DFT results

At the r2SCAN+rVV10 level, the (0001) surface of Pt2Te3 (space group R-3m) shows a surface formation energy of 0.25 J/m².
At the DFT-r2SCAN level, the (312) surface of Fe2CoAl4 (space group I4/mmm) shows a surface formation energy of 1.89 J/m².
According to DFT-r2SCAN, the (10-11) facet of SrMg2Cu9 (space group P63/mmc, #194) has a surface formation energy of 1.23 J/m².
At the DFT-r2SCAN level, the (112) surface of SrAu4Cd2 (space group I4/mmm) shows a surface formation energy of 0.80 J/m².
According to DFT-r2SCAN, the (10-10) facet of Y2InN (space group P63/mmc, #194) has a surface formation energy of 0.98 J/m².
According to DFT-r2SCAN, the (01-12) facet of Ir3InGa2 (space group P-3m1, #164) has a surface formation energy of 1.08 J/m².
According to DFT-r2SCAN, the (001) facet of La27Ir17Ga (space group P1, #1) has a surface formation energy of 0.84 J/m².
At the DFT-r2SCAN level, the (100) facet of Mg4TeSe2S (space group Pmn21, #31) shows a surface formation energy of 0.49 J/m².